r²SCAN+U run on NaBaCr2F9 in P21/c, No. 14 finished: m_e* (9° from [100]) = 8.2 m₀, electron effective mass at 9° from c* = 35 m₀
r²SCAN+U run on BaSrCo2O6 in P-6m2, No. 187 finished: electron mass m* in the basal (ab) plane = 44 m₀, m_e*[001] = 6.2 m₀
r²SCAN+rVV10 run on Ba2LaGaSe5 in Cmc21, No. 36 finished: electron effective mass along a = 0.16 m₀, m_e*[001] = 0.36 m₀, electron effective mass along [010] = 0.82 m₀
r2SCAN run on Li3ReH6 in Cmc21 finished: electron effective mass along [010] = 0.82 m₀, m_e*[001] = 1.0 m₀, electron effective mass along a = 1.2 m₀